Calculated properties

wurtzite silicon carbide(10-10) surface (5.3 Å film, hydrogen-capped) was studied in PET-OMAD-S (machine-learned potential), where its surface energy referenced to the bulk and molecular H2 equals -0.022 J/m².
trigonal ordered Sn0.25Si0.75(10-10) surface (space group #164) (14.0 Å film, hydrogen-capped) was studied in MACE-MPA-0 (machine-learned potential), where its surface energy referenced to the bulk and molecular H2 equals 0.033 J/m².
Within PBE+D3, the (111) surface plane of germanium (Ge) (13.0 Å film, hydrogen-capped) is found to have a surface energy referenced to the bulk and molecular H2 of 0.412 J/m².
Within PBEsol, the (001) surface of SiGe (space group C2/c) (4.8 Å film, hydrogen-capped) is found to have a surface energy referenced to the bulk and molecular H2 of 0.229 J/m².
hexagonal ordered Sn0.5Ge0.5(0001) surface (space group #187) (21.6 Å film, hydrogen-capped) was studied in PBEsol (remark: doubtful: it includes the strain energy of another functional's geometry), where its surface energy referenced to the bulk and molecular H2 equals 0.406 J/m².
The (11-20) surface of Sn2GeSi (space group P3m1) (8.6 Å film, hydrogen-capped) was studied in PET-OMat-S (machine-learned potential), where its surface energy referenced to the bulk and molecular H2 equals 0.073 J/m².
Within PBEsol, orthorhombic Si3GeSn2(100) surface (space group #44) (8.2 Å film, hydrogen-capped) is found to have a surface energy referenced to the bulk and molecular H2 of 0.187 J/m².
hexagonal diamond silicon(11-20) surface (space group #194) (7.7 Å film, hydrogen-capped) was studied in PBE (remark: doubtful: it includes the strain energy of another functional's geometry), where its surface energy referenced to the bulk and molecular H2 equals 0.157 J/m².